Computed values

Calculations on a free-standing 2D crystal of HfZr$_{2}$S$_{6}$ (space group P$\bar{3}$1m) (1L) with HSE06+D3 yield a computed band-gap energy of 2.04 eV.